First-principles data

When S substituting for F in a sheet of AcFBrI (1 in 9) is calculated with r2SCAN meta-GGA, the cell spin magnetic moment is 1 μ_B and the largest local magnetic moment (spin contribution) is 0.554 μ_B.
When Ta substituting for Ti (next to 2 Al and 10 Ti) in Ti8Al (I4/mmm) (1 in 24) is calculated with r2SCAN meta-GGA, the cell length a is 8.779 Å, the lattice constant c is 3.985 Å, the avg. dopant–NN distance (12 neighbors) is 2.894 Å and the relative change in mean atomic volume is 0.107 %.
We ran r2SCAN meta-GGA on orthorhombic Cu3AsS4 and found that its DOS within ~0.4 eV of E_F is 0.115 states/eV per atom.
When a neutral copper-site vacancy in Al4CuRu (P4/mmm, tetragonal) (under +0.75% of biaxial strain in the (001) plane, 24-atom cell) is calculated with MS2, the DOS within ~0.4 eV of E_F is 0.474 states/eV per atom.
We ran r2SCAN meta-GGA on a neutral lanthanum antisite on the rhodium site (6-fold site) in Au2Rh7La3 (C2/m, monoclinic) (36-atom cell, from the pure elements) and found that its defect formation energy is 1.35 eV.
We ran r2SCAN meta-GGA on YPo (Fm-3m, cubic) and found that its DOS within ~0.4 eV of E_F is 0.624 states/eV per atom and its highest Γ-point phonon frequency of the simulation cell is 146.8 1/cm.
When Si3CN4 (Pm, monoclinic) is calculated with HSE06 hybrid DFT, the E_mix (ref. CN and SiN, both Pnnm) is 191.8 meV per atom.
When Mo2WO6(100) (P42/mnm, tetragonal) (4.9 Å film) is calculated with DFT (PBEsol), the electron work function is 5.00 eV.